{"compound": "non-crystalline InGaZnO4", "system": "reaction Zn-O + H2S → Zn-SH + H-O of one molecule with one Zn-O bond, at one 1.97 Å bond picked for a low transition state and for a low product, with the attacked Zn bonded to 4 O, and the leaving O to 2 Zn and 2 In at angles of 84°, 113° and 166° to the bond", "method": "transition-state theory on r2SCAN+rVV10", "remark": "not checked against measurements; a learned potential made the glass; other bonds change too; may be several orders of magnitude too high; the search is unsure in glasses with a metal; the attacked bond doesn't fully break; no tunnelling or back reaction", "log₁₀ k_eff (effective rate per bond in s⁻¹, equilibrium with 1 bar gas, 25 °C)": -15.9}